restructured amorphous Si₃N₄ surface bearing NH₂ and NH following uptake of 1.7 HF per nm², surface area of 1.16 nm² per cell by r2SCAN+rVV10 (remark: a rebuilt layer, which a real surface needn't reach; one patch of a glass that a learned potential made) -> shift of the vacuum level from the unmodified surface (against the potential deep in the slab) -0.07 eV
gas-phase ligand exchange SiH3N(CH3)2 + Zn(C2H5)2 → SiH3CH2CH3 + Zn(N(CH3)2)(C2H5) by ωB97X-D3(BJ) -> Si-N distance (reacting bond in the first reactant) 1.72 Å, Si-N Mayer bond order (reacting bond in the first reactant) 1.11, Hirshfeld charge on the Si in the first reactant 0.34 e, Zn-C distance (reacting bond in the second reactant) 1.96 Å, Zn-C Mayer bond order (reacting bond in the second reactant) 0.97, Hirshfeld charge on the Zn in the second reactant 0.48 e
a-In–Ga–Zn–O with cation ratio In:Ga:Zn = 2:1:1, O atom (bonded to 3 In and 1 Zn at 2.01 to 2.27 Å), defect-free quenched configuration #4 by LAK on r2SCAN geometries (remark: such values missed their lab check; a learned potential made the glass) -> quadrupole coupling C_Q of ¹⁷O 1.10 MHz
polar orthorhombic (Pca21) Hf0.5Zr0.5O2 with La on 6.25% of the cation sites and compensating vacancies on 1.56% of the O sites, clamped to the polar phase's (001) plane at +2% biaxial strain, in its own lowest orientation, one quasi-random Hf15Zr15La2O63 cell by LDA (remark: not checked against measurements) -> energy relative to the polar Pca21 film -13.8 meV per formula unit